First-principles data

With transition-state theory with Eckart tunneling on r2SCAN-D4//ωB97X-D3(BJ), we obtain for the gas-phase reaction Ru(cyclo[CHCHCHCHN])(EtCp) + Si(NH2)4 → Ru(EtCp)(NH2) + Si(NH2)3(cyclo[NCHCHCHCH]) (second reactant: a molecular model of an amino group; surface modeled: silicon nitride) (remark: not checked against measurements; in ωB97M-V at 300 °C it's limited by the products' separation, so only an upper bound) a log10 of the rate constant in cm³ molecule⁻¹ s⁻¹ (100 °C, high-pressure limit) of -33.1, a log10 of the rate constant in cm³ molecule⁻¹ s⁻¹ (200 °C, high-pressure limit) of -27.8, a log10 of the rate constant in cm³ molecule⁻¹ s⁻¹ (300 °C, high-pressure limit) of -24.5 and a log10 of the rate constant in cm³ molecule⁻¹ s⁻¹ (400 °C, high-pressure limit) of -22.9.
Calculations on the abstraction reaction Zn(C$_{2}$H$_{5}$)$_{2}$ + H → Zn(CH$_{3}$CH)(C$_{2}$H$_{5}$) + H$_{2}$ in the gas phase with transition-state theory with Eckart tunneling on CCSD(T)//ωB97X-D3(BJ) (remark: this method's rates of abstraction were about tenfold off measurements; its basis overbinds saddles with such heavy atoms, so the barrier is probably too low) yield a log10 of the rate constant in cm³ molecule⁻¹ s⁻¹ (100 °C, high-pressure limit) of -13.5, a log10 of the rate constant in cm³ molecule⁻¹ s⁻¹ (200 °C, high-pressure limit) of -12.9, a log10 of the rate constant in cm³ molecule⁻¹ s⁻¹ (300 °C, high-pressure limit) of -12.5 and a log10 of the rate constant in cm³ molecule⁻¹ s⁻¹ (400 °C, high-pressure limit) of -12.1.
Calculations on the vapor-phase abstraction reaction of RuF5 with hydrogen atoms producing RuF4 and HF with transition-state theory with Eckart tunneling on ωB97M-V//ωB97X-D3(BJ) (remark: not checked against measurements; overstated, as the saddle lies below the reactants) yield a log10 of the rate constant in cm³ molecule⁻¹ s⁻¹ (100 °C, high-pressure limit) of -8.7, a log10 of the rate constant in cm³ molecule⁻¹ s⁻¹ (200 °C, high-pressure limit) of -8.8, a log10 of the rate constant in cm³ molecule⁻¹ s⁻¹ (300 °C, high-pressure limit) of -9.0 and a log10 of the rate constant in cm³ molecule⁻¹ s⁻¹ (400 °C, high-pressure limit) of -9.2.
Calculations on the gas-phase silylation AlF3 + SiHCl3 → Al(SiCl3)F2 + HF with transition-state theory with Eckart tunneling on CCSD(T)//ωB97X-D3(BJ) (remark: not checked against measurements) yield a log10 of the rate constant in cm³ molecule⁻¹ s⁻¹ (100 °C, high-pressure limit) of -39.7, a log10 of the rate constant in cm³ molecule⁻¹ s⁻¹ (200 °C, high-pressure limit) of -34.2, a log10 of the rate constant in cm³ molecule⁻¹ s⁻¹ (300 °C, high-pressure limit) of -30.7 and a log10 of the rate constant in cm³ molecule⁻¹ s⁻¹ (400 °C, high-pressure limit) of -28.2.
With transition-state theory with Eckart tunneling on ωB97M-V//ωB97X-D3(BJ), we obtain for the insertion SiH$_{3}$CH$_{3}$(g) + SiH$_{2}$(g) → CH$_{3}$SiH$_{2}$SiH$_{3}$(g) (remark: this method missed its lab check on rates; in ωB97M-V at 300 °C it's limited by collisions, so only an upper bound; overstated, as the saddle lies below the reactants; may be far slower at low pressure) a log10 of the rate constant in cm³ molecule⁻¹ s⁻¹ (100 °C, high-pressure limit) of -9.3, a log10 of the rate constant in cm³ molecule⁻¹ s⁻¹ (200 °C, high-pressure limit) of -9.2, a log10 of the rate constant in cm³ molecule⁻¹ s⁻¹ (300 °C, high-pressure limit) of -9.3 and a log10 of the rate constant in cm³ molecule⁻¹ s⁻¹ (400 °C, high-pressure limit) of -9.4.
With transition-state theory with Eckart tunneling on ωB97M-V//ωB97X-D3(BJ), we obtain for the gas-phase reaction WCl5 + Si(NH2)(OSiH3)3 → W(NH2)Cl4 + SiCl(OSiH3)3 (second reactant: a molecular model of an amino group on oxide; surface modeled: silicon oxynitride) (remark: not checked against measurements; overstated, as the saddle lies below the reactants; strong spin-orbit coupling is left out) a log10 of the rate constant in cm³ molecule⁻¹ s⁻¹ (100 °C, high-pressure limit) of -16.5, a log10 of the rate constant in cm³ molecule⁻¹ s⁻¹ (200 °C, high-pressure limit) of -16.6, a log10 of the rate constant in cm³ molecule⁻¹ s⁻¹ (300 °C, high-pressure limit) of -16.6 and a log10 of the rate constant in cm³ molecule⁻¹ s⁻¹ (400 °C, high-pressure limit) of -16.6.
With transition-state theory with Eckart tunneling on ωB97M-V//ωB97X-D3(BJ), we obtain for the gas-phase ligand-exchange reaction TiBr$_{4}$ + SiH$_{2}$Cl$_{2}$ → TiHBr$_{3}$ + SiHBrCl$_{2}$ (remark: not checked against measurements; part of the path wasn't followed, so the barrier may be higher) a log10 of the rate constant in cm³ molecule⁻¹ s⁻¹ (100 °C, high-pressure limit) of -30.7, a log10 of the rate constant in cm³ molecule⁻¹ s⁻¹ (200 °C, high-pressure limit) of -27.3, a log10 of the rate constant in cm³ molecule⁻¹ s⁻¹ (300 °C, high-pressure limit) of -25.1 and a log10 of the rate constant in cm³ molecule⁻¹ s⁻¹ (400 °C, high-pressure limit) of -23.5.
Calculations on the reaction of Al(CH$_{3}$)$_{2}$Cl with HCOOH to form Al(HCOO)(CH$_{3}$)$_{2}$ and HCl in the gas phase with transition-state theory with Eckart tunneling on ωB97M-V//ωB97X-D3(BJ) (remark: this method missed its lab check on rates; overstated, as the saddle lies below the reactants) yield a log10 of the rate constant in cm³ molecule⁻¹ s⁻¹ (100 °C, high-pressure limit) of -11.9, a log10 of the rate constant in cm³ molecule⁻¹ s⁻¹ (200 °C, high-pressure limit) of -12.4, a log10 of the rate constant in cm³ molecule⁻¹ s⁻¹ (300 °C, high-pressure limit) of -12.6 and a log10 of the rate constant in cm³ molecule⁻¹ s⁻¹ (400 °C, high-pressure limit) of -12.7.